{"compound": "Ca2NiAl4Sn2", "space_group": "I4/mmm", "method": "r²SCAN", "plasma energy [eV]": 2.44, "Fermi velocity v_F (rms) [×10⁵ m/s]": 3.84, "electrical resistivity times electron MFP [×10⁻¹⁶ Ω m²]": 35.8, "minimum plasma frequency [eV]": 1.84, "largest principal plasma frequency [eV]": 2.69, "resistivity–mean free path product along the best axis [×10⁻¹⁶ Ω m²]": 30.3}
{"compound": "AgSc2Zn6", "space_group": "P6/mmm", "method": "r²SCAN", "plasma energy [eV]": 4.01, "Fermi velocity v_F (rms) [×10⁵ m/s]": 4.46, "electrical resistivity times electron MFP [×10⁻¹⁶ Ω m²]": 15.1, "minimum plasma frequency [eV]": 3.39, "largest principal plasma frequency [eV]": 5.03, "resistivity–mean free path product along the best axis [×10⁻¹⁶ Ω m²]": 10.4}
{"compound": "RbCuMnS3", "space_group": "P21/m", "method": "r²SCAN", "plasma energy [eV]": 1.25, "Fermi velocity v_F (rms) [×10⁵ m/s]": 2.08, "electrical resistivity times electron MFP [×10⁻¹⁶ Ω m²]": 75.7, "minimum plasma frequency [eV]": 0.38, "largest principal plasma frequency [eV]": 2.03, "resistivity–mean free path product along the best axis [×10⁻¹⁶ Ω m²]": 30.6}
{"compound": "Hf5Si4", "space_group": "P6_3/mcm", "method": "r²SCAN", "plasma energy [eV]": 3.28, "Fermi velocity v_F (rms) [×10⁵ m/s]": 4.59, "electrical resistivity times electron MFP [×10⁻¹⁶ Ω m²]": 22.2, "minimum plasma frequency [eV]": 2.55, "largest principal plasma frequency [eV]": 4.38, "resistivity–mean free path product along the best axis [×10⁻¹⁶ Ω m²]": 13.8}
{"compound": "La9In3N2", "space_group": "P-3m1", "method": "r²SCAN", "plasma energy [eV]": 2.50, "Fermi velocity v_F (rms) [×10⁵ m/s]": 3.36, "electrical resistivity times electron MFP [×10⁻¹⁶ Ω m²]": 27.9, "minimum plasma frequency [eV]": 2.37, "largest principal plasma frequency [eV]": 2.75, "resistivity–mean free path product along the best axis [×10⁻¹⁶ Ω m²]": 23.4}
{"compound": "Y3RuPt2", "space_group": "P4/mmm", "method": "r²SCAN", "plasma energy [eV]": 5.15, "Fermi velocity v_F (rms) [×10⁵ m/s]": 7.11, "electrical resistivity times electron MFP [×10⁻¹⁶ Ω m²]": 14.3, "minimum plasma frequency [eV]": 4.54, "largest principal plasma frequency [eV]": 6.19, "resistivity–mean free path product along the best axis [×10⁻¹⁶ Ω m²]": 10.7}
{"compound": "B4Cr3W2", "space_group": "P2_1/c", "method": "r²SCAN", "plasma energy [eV]": 2.87, "Fermi velocity v_F (rms) [×10⁵ m/s]": 2.31, "electrical resistivity times electron MFP [×10⁻¹⁶ Ω m²]": 14.9, "minimum plasma frequency [eV]": 2.46, "largest principal plasma frequency [eV]": 3.26, "resistivity–mean free path product along the best axis [×10⁻¹⁶ Ω m²]": 11.6}
{"compound": "Mg2Rh3Te", "space_group": "P-3m1", "method": "r²SCAN", "plasma energy [eV]": 3.45, "Fermi velocity v_F (rms) [×10⁵ m/s]": 3.68, "electrical resistivity times electron MFP [×10⁻¹⁶ Ω m²]": 16.9, "minimum plasma frequency [eV]": 3.38, "largest principal plasma frequency [eV]": 3.57, "resistivity–mean free path product along the best axis [×10⁻¹⁶ Ω m²]": 16.4}
{"compound": "MgPd4Ag", "space_group": "Cmmm", "method": "r²SCAN", "plasma energy [eV]": 5.48, "Fermi velocity v_F (rms) [×10⁵ m/s]": 6.34, "electrical resistivity times electron MFP [×10⁻¹⁶ Ω m²]": 11.4, "minimum plasma frequency [eV]": 5.17, "largest principal plasma frequency [eV]": 5.85, "resistivity–mean free path product along the best axis [×10⁻¹⁶ Ω m²]": 9.68}
{"compound": "CaLaCu2", "space_group": "Fm-3m", "method": "r²SCAN", "plasma energy [eV]": 4.40, "Fermi velocity v_F (rms) [×10⁵ m/s]": 4.92, "electrical resistivity times electron MFP [×10⁻¹⁶ Ω m²]": 13.1}
{"compound": "NSi2V4", "space_group": "Pbam", "method": "r²SCAN", "plasma energy [eV]": 3.10, "Fermi velocity v_F (rms) [×10⁵ m/s]": 2.77, "electrical resistivity times electron MFP [×10⁻¹⁶ Ω m²]": 15.4, "minimum plasma frequency [eV]": 2.19, "largest principal plasma frequency [eV]": 4.20, "resistivity–mean free path product along the best axis [×10⁻¹⁶ Ω m²]": 9.01}
{"compound": "MoNiPd", "space_group": "Imm2", "method": "r²SCAN", "plasma energy [eV]": 5.35, "Fermi velocity v_F (rms) [×10⁵ m/s]": 4.71, "electrical resistivity times electron MFP [×10⁻¹⁶ Ω m²]": 8.89, "minimum plasma frequency [eV]": 4.30, "largest principal plasma frequency [eV]": 6.74, "resistivity–mean free path product along the best axis [×10⁻¹⁶ Ω m²]": 6.04}
{"compound": "FeRuSc", "space_group": "Imma", "method": "r²SCAN", "plasma energy [eV]": 3.81, "Fermi velocity v_F (rms) [×10⁵ m/s]": 3.71, "electrical resistivity times electron MFP [×10⁻¹⁶ Ω m²]": 14.0, "minimum plasma frequency [eV]": 3.30, "largest principal plasma frequency [eV]": 4.60, "resistivity–mean free path product along the best axis [×10⁻¹⁶ Ω m²]": 10.9}
{"compound": "AlGeMn6", "space_group": "P4/mmm", "method": "r²SCAN", "plasma energy [eV]": 3.39, "Fermi velocity v_F (rms) [×10⁵ m/s]": 3.60, "electrical resistivity times electron MFP [×10⁻¹⁶ Ω m²]": 16.5, "minimum plasma frequency [eV]": 1.67, "largest principal plasma frequency [eV]": 3.98, "resistivity–mean free path product along the best axis [×10⁻¹⁶ Ω m²]": 12.0}
{"compound": "Ge3MoNb4", "space_group": "I4/mcm", "method": "r²SCAN", "plasma energy [eV]": 3.08, "Fermi velocity v_F (rms) [×10⁵ m/s]": 3.17, "electrical resistivity times electron MFP [×10⁻¹⁶ Ω m²]": 17.8, "minimum plasma frequency [eV]": 2.79, "largest principal plasma frequency [eV]": 3.60, "resistivity–mean free path product along the best axis [×10⁻¹⁶ Ω m²]": 13.2}
{"compound": "Au2C3N3Ti8", "space_group": "P-3m1", "method": "r²SCAN", "plasma energy [eV]": 2.23, "Fermi velocity v_F (rms) [×10⁵ m/s]": 3.28, "electrical resistivity times electron MFP [×10⁻¹⁶ Ω m²]": 34.3, "minimum plasma frequency [eV]": 1.41, "largest principal plasma frequency [eV]": 2.54, "resistivity–mean free path product along the best axis [×10⁻¹⁶ Ω m²]": 26.7}
{"compound": "B5Y2", "space_group": "P2_1/c", "method": "r²SCAN", "plasma energy [eV]": 2.17, "Fermi velocity v_F (rms) [×10⁵ m/s]": 3.52, "electrical resistivity times electron MFP [×10⁻¹⁶ Ω m²]": 39.4, "minimum plasma frequency [eV]": 1.98, "largest principal plasma frequency [eV]": 2.27, "resistivity–mean free path product along the best axis [×10⁻¹⁶ Ω m²]": 35.4}
{"compound": "PdAg2Zn3", "space_group": "P4/mmm", "method": "r²SCAN", "plasma energy [eV]": 8.29, "Fermi velocity v_F (rms) [×10⁵ m/s]": 11.8, "electrical resistivity times electron MFP [×10⁻¹⁶ Ω m²]": 8.72, "minimum plasma frequency [eV]": 7.90, "largest principal plasma frequency [eV]": 8.48, "resistivity–mean free path product along the best axis [×10⁻¹⁶ Ω m²]": 8.22}
{"compound": "FeHfIr", "space_group": "Imma", "method": "r²SCAN", "plasma energy [eV]": 3.82, "Fermi velocity v_F (rms) [×10⁵ m/s]": 3.80, "electrical resistivity times electron MFP [×10⁻¹⁶ Ω m²]": 13.5, "minimum plasma frequency [eV]": 3.18, "largest principal plasma frequency [eV]": 4.19, "resistivity–mean free path product along the best axis [×10⁻¹⁶ Ω m²]": 11.7}
{"compound": "AsSc2", "space_group": "Pnma", "method": "r²SCAN", "plasma energy [eV]": 1.35, "Fermi velocity v_F (rms) [×10⁵ m/s]": 1.68, "electrical resistivity times electron MFP [×10⁻¹⁶ Ω m²]": 53.1, "minimum plasma frequency [eV]": 1.27, "largest principal plasma frequency [eV]": 1.38, "resistivity–mean free path product along the best axis [×10⁻¹⁶ Ω m²]": 51.6}
{"compound": "CuGaLa2", "space_group": "P4/mmm", "method": "r²SCAN", "plasma energy [eV]": 4.12, "Fermi velocity v_F (rms) [×10⁵ m/s]": 4.67, "electrical resistivity times electron MFP [×10⁻¹⁶ Ω m²]": 15.8, "minimum plasma frequency [eV]": 3.94, "largest principal plasma frequency [eV]": 4.21, "resistivity–mean free path product along the best axis [×10⁻¹⁶ Ω m²]": 14.6}
{"compound": "Cu2NiZr3", "space_group": "Cmmm", "method": "r²SCAN", "plasma energy [eV]": 3.36, "Fermi velocity v_F (rms) [×10⁵ m/s]": 2.96, "electrical resistivity times electron MFP [×10⁻¹⁶ Ω m²]": 14.7, "minimum plasma frequency [eV]": 3.04, "largest principal plasma frequency [eV]": 3.51, "resistivity–mean free path product along the best axis [×10⁻¹⁶ Ω m²]": 12.3}
{"compound": "MoRu4Sc3", "space_group": "R-3m", "method": "r²SCAN", "plasma energy [eV]": 4.46, "Fermi velocity v_F (rms) [×10⁵ m/s]": 6.33, "electrical resistivity times electron MFP [×10⁻¹⁶ Ω m²]": 16.5, "minimum plasma frequency [eV]": 4.43, "largest principal plasma frequency [eV]": 4.54, "resistivity–mean free path product along the best axis [×10⁻¹⁶ Ω m²]": 16.4}
{"compound": "Mo2NiPd6", "space_group": "Fmmm", "method": "r²SCAN", "plasma energy [eV]": 3.47, "Fermi velocity v_F (rms) [×10⁵ m/s]": 2.84, "electrical resistivity times electron MFP [×10⁻¹⁶ Ω m²]": 13.7, "minimum plasma frequency [eV]": 3.11, "largest principal plasma frequency [eV]": 3.79, "resistivity–mean free path product along the best axis [×10⁻¹⁶ Ω m²]": 11.6}